Computed values

1. rutile TiO2, substitutional Mn impurity at the Ti site (Mn_Ti), net spin 3 μB at charge 0 and 4 μB at charge -1: HSE06 (remark: depends on the cell's size; such values missed their lab check) photoluminescence linewidth at 0 K for recombination of a conduction-band electron with the defect in charge state 0 0.51 eV
2. C (Fd-3m), substitutional Ir atom (Ir_C), net spin 0 μB at charge +1 and 1 μB at charge 0: DD-r2SCAN (remark: such values missed their lab check) photoluminescence linewidth at 0 K for recombination of a conduction-band electron with the defect in charge state +1 0.20 eV, PL FWHM (0 K, hole capture, initial charge 0) 0.24 eV
3. sphalerite ZnSe, interstitial Se (Se_i), net spin 1 μB at charge +1 and 0 μB at charge 0: HISS (remark: such values missed their lab check) photoluminescence linewidth at 0 K for recombination of a conduction-band electron with the defect in charge state +1 0.21 eV
4. 4H-SiC, substitutional Y impurity at the Si site (Y_Si), on the quasi-cubic site of Si, net spin 1 μB at charge 0 and 0 μB at charge -1: HISS (remark: such values missed their lab check) photoluminescence linewidth at 0 K for recombination of a conduction-band electron with the defect in charge state 0 0.39 eV, PL FWHM (0 K, hole capture, initial charge -1) 0.38 eV